Simulation summary

zirconium platinum copper silicide ZrPtCuSi2 [I-4m2] by DFT (r2SCAN) => DOS at the Fermi level 0.24 per eV per atom
La-Pt-Au-Sn compound LaPtAuSn2 [P4/nmm] by DFT (r2SCAN) => DOS at the Fermi level 0.35 per eV per atom
thallium palladium fluoride TlPd2F8 [C2/c] by DFT (r2SCAN) => DOS at the Fermi level 0.20 per eV per atom
ordered YIn0.25Al0.75 [P4/mmm] by DFT (r2SCAN) => DOS at the Fermi level 0.33 per eV per atom
Ca-Au-Zn compound Ca4AuZn3 [Pmm2] by DFT (r2SCAN) => DOS at the Fermi level 0.68 per eV per atom
Ti8In2C3N3 [P-3m1] by DFT (r2SCAN) => DOS at the Fermi level 0.35 per eV per atom
Zr-Rh-Zn compound Zr5Rh6Zn [Immm] by DFT (r2SCAN) => DOS at the Fermi level 0.71 per eV per atom
LaCF [C2/m] by DFT (r2SCAN) => DOS at the Fermi level 0.26 per eV per atom
Hf-Mn-Co compound Hf6MnCo5 [Cmmm] by DFT (r2SCAN) => DOS at the Fermi level 0.47 per eV per atom
Zr-Tc-Au compound Zr3Tc2Au [P4/mmm] by DFT (r2SCAN) => DOS at the Fermi level 0.66 per eV per atom
lanthanum copper tin selenide La2CuSnSe5 [Cmc21] by r2SCAN+rVV10 => DOS at the Fermi level 0.31 per eV per atom
Nb5Mo4Rh [P4/mmm] by DFT (r2SCAN) => DOS at the Fermi level 0.58 per eV per atom